Calculated properties

When unstrained CSi (3C, F-43m) is measured, the smallest direct gap is 6.0 eV (298 K). When 14H-CSi (under biaxial strain of +3% in the (10-10) plane, other dimensions fixed) is calculated with HSE06@PBE, the calculated smallest direct gap is 3.901 eV.
We ran PBE on CdSSeZn in No. 25 (-0.8% uniaxial strain parallel to [001]) (remark: doubtful) and found that its ε∞ (isotropic average) is 6.936 and its direction-averaged n(0) is 2.634.
We ran PET-OMAD-S+D3(BJ) (machine-learned potential) on HfS₈SnZr₂ in No. 12 (biaxial ε∥ = +1.5%, (001) plane) and found that its atomic volume is 21.9 Å³/atom.
In experiments on SiO2 (quartz, P3121), the band gap is 9.0 eV (approximate). When orthorhombic tridymite (SiO2) in C2221 is calculated with RPBE, the calculated energy band gap is 6.07 eV.
When shandite Co₃In₂S₂ is calculated with PBE (remark: doubtful: it includes the strain energy of another functional's geometry), the formation energy per atom is -0.31 eV atom⁻¹.
When Hf2ZrTiS8 in P2/m (+3% uniaxial strain along [010]) is calculated with GW (G0W0@PBE), the calculated energy band gap is 1.18 eV.
When Sc4In3N7 in C2/m is calculated with optB88-vdW (remark: doubtful: it includes the strain energy of another functional's geometry), the formation energy per atom is -1.37 eV atom⁻¹.
We ran MS2 on CNNbZr in No. 160 (biaxial ε∥ = +1%, (0001) plane) and found that its D(E) averaged from about 0.2 eV below to about 0.2 eV above EF is 0.330 states/eV per atom and its ⟨vF⟩ is 6.791 10⁵ m/s.
We ran PET-OMat-S+D3(BJ) (machine-learned potential) on LaMgMoO₆Rb in No. 216 (remark: without LO-TO splitting) and found that its ω_max(Γ) is 804 cm⁻¹.
We ran PBEsol on HfN₃TiZr in No. 156 (biaxial ε∥ = +1.5%, (0001) plane) and found that its D(E) averaged from about 0.2 eV below to about 0.2 eV above EF is 0.363 states/eV per atom.
We ran PBE on layered LiO₂Ti and found that its electronic DOS g(EF) is 0.380 states/eV per atom and its ⟨vF⟩ is 4.461 10⁵ m/s.
When HfPtS₄ in No. 10 is calculated with r2SCAN+rVV10, the calculated energy band gap is 0.85 eV.
We ran LDA (VWN) on a 2D sheet of Bi₂GeTe₄ (using the MnBi₂Te₄ cell parameters) (remark: doubtful) and found that its calculated smallest direct gap is 1.077 eV.
When LaRu₆Si₄Y in No. 47 (under biaxial strain of -3% in the (010) plane, other dimensions fixed) is calculated with PBEsol, the ⟨dNN⟩ is 2.476 Å, the shortest Si–neighbor distance in the first coordination shell is 2.343 Å and the largest Si–ligand distance in the first coordination shell is 2.372 Å.
When ordered WS₀.₂₅Se₁.₇₅ in No. 156 (biaxial ε∥ = +1.2%, (0001) plane) is calculated with PBE+D3(BJ), the mh* (harmonic average over directions) is 0.877 m0, the strain energy per atom is 4.013 meV per atom and the average in-plane stress (tensile positive) is 2.767 GPa.
We ran r²SCAN on HfS₈Sn₂Zr in No. 12 (+1% axial strain along [010] at fixed cross-section) and found that its ⟨dNN⟩ is 2.557 Å, its shortest Zr–neighbor distance in the first coordination shell is 2.570 Å and its largest Zr–ligand distance in the first coordination shell is 2.621 Å.
We ran PBEsol on GeN₄SnZn₂ in No. 7 (-1% uniaxial strain parallel to [100]) and found that its strain energy per atom is 1.094 meV per atom and its tension-positive uniaxial stress is -2.700 GPa.
When a 2D sheet of HfS₆TiV is calculated with PBEsol, the ⟨dNN⟩ is 2.389 Å, the thickness t measured between outermost atomic centres is 2.961 Å, the cell parameter a is 3.372 Å, the cell parameter along the b axis is 17.54 Å and the average distance from the Hf site to its 6 nearest neighbors is 2.500 Å.
We ran PET-OMAD-S (machine-learned potential) on Ti3P-type SiTa₃ (+1.6% uniaxial strain parallel to [001]) and found that its strain energy per atom is 2.582 meV per atom and its tension-positive uniaxial stress is 3.146 GPa.
When a 2D sheet of BrC₂ILa₂ is calculated with PBE, the ⟨dNN⟩ is 2.334 Å, the thickness t measured between outermost atomic centres is 7.133 Å, the cell parameter a is 4.135 Å, the cell parameter along the b axis is 7.591 Å and the mean first-shell distance at the La site is 2.726 Å.
When Fe3Co2Pd5 in C2/m (+1.6% biaxial strain in the (100) plane, other dimensions held) is calculated with PBE, the calculated energy band gap is 0.00 eV.
When Sc4C3 in R-3m is calculated with PBEsol, the calculated smallest direct gap is 0.190 eV.
We ran AM05 on C15 Al₂Ca and found that its calculated energy band gap is 0.00 eV.
When Ti2VTa2C5 in R-3m is calculated with PET-OMAD-S (machine-learned potential), the atomic volume is 10.1 Å³/atom.